| Compound | Space group | Method | Shear modulus (VRH average) [GPa] | E_VRH [GPa] | C11 [GPa] | C12 [GPa] | C13 [GPa] | C33 [GPa] |
|---|---|---|---|---|---|---|---|---|
| As2In4PSb | I-42m | PET-OMat-S (machine-learned potential) | 25.08 | 63.84 | 69.01 | 35.87 | 35.98 | 67.47 |